crystal	space group	method	volume [A^3/atom]
Ti2ClF5	Cm	r²SCAN+U	17